We ran a mean-field microkinetic model on optB88-vdW//rev-vdW-DF2 (worse than guessing on published processes) on thermal ALD of NiSi on Ni/Si-terminated NiSi(111) using NiCl2 and then Si2H6 (doses: 10 Pa for 2 s then 100 Pa for 10 s, with 5 s purges) (remark: this model missed its lab check; growth from the precursor alone may be false; some by-products' volatility is assumed; unlimited, CVD-like growth from an endless supply of gas, off the film's composition; the amount may depend on the film's assumed reach) and found that its net GPC (Ni, 400 °C) is 44 atoms/nm² and its net GPC (Si, 400 °C) is 87 atoms/nm². We ran a mean-field microkinetic model on rev-vdW-DF2 (worse than guessing on published processes) on thermal ALD of Ni2Si on Ni-terminated δ-Ni2Si(100) (axes b < a < c) from NiCp(NO), then SiH4 (doses: 10 Pa for 2 s then 100 Pa for 10 s, with 5 s purges) (remark: this model missed its lab check; the precursor already loosens a ligand as it lands; the model has no sink for the precursor's carbon, so any that stays limits growth; saturation is unsure, as dense layers rebuild the surface; no growth of Ni2Si, with solid C favoured; that may be false, as this functional puts deposition too far uphill; not yet steady; a gap in growth may be false, as a full layer can jam in the model) and found that its net GPC (Ni, 400 °C) is 0.00 atoms/nm² and its net GPC (Si, 400 °C) is 0.0069 atoms/nm². We ran a mean-field microkinetic model on rev-vdW-DF2 (worse than guessing on published processes) on thermal atomic layer deposition of NiSi2 from sequential pulses of Ni(acac)2 and Si2H6 on the Si-terminated NiSi2(111) surface (doses: 10 Pa for 2 s then 100 Pa for 10 s, with 5 s purges, acac: acetylacetonate) (remark: this model missed its lab check; the model has no sink for the precursor's carbon, so any that stays limits growth; saturation is unsure, as dense layers rebuild the surface; no growth of NiSi2, with solid SiO2 favoured; that may be false, as this functional puts deposition too far uphill; not yet steady) and found that its net GPC (Ni, 100 °C) is 0.0055 atoms/nm² and its net GPC (Si, 100 °C) is 0.00 atoms/nm².